With HISS, we obtain for oxygen vacancy near the a-HfO2/a-In2O3 interface (1.0 Å into the amorphous HfO2 from interface 1, at a site bonded to 3 Hf + 1 In) (remark: one site in one model; one charge is only metastable; not converged with the cell's size; a lower structure may be missing; the same calculation in HSE06 missed its lab check) a +2/+1 CTL referenced to the VBM of amorphous In2O3 of 3.68 eV and a +2/0 CTL referenced to the VBM of amorphous In2O3 of 3.60 eV.